Crystal	Space group	Case	Theory	Work function [eV]
Hf₄RhPd	No. 65	(100) surface plane, 4.6-Å-thick slab	DFT-PBEsol	4.01
Hf₃Ti₂TaN₆	No. 12	(010) surface plane, 14.0-Å-thick slab	hybrid DFT (HSE06)	3.01